DFT results

When a (111) film of La6In2N (about 12 Å thick (on the ordered crystal's own axes)) is calculated with r2SCAN meta-GGA, the work function is 2.96 eV.